First-principles data

Calculations on Ba2Mg4CoPt in Amm2 (1/1 SL) with DFT-PBEsol yield an average bond length from Co to its 6 closest atoms of 2.724 Å.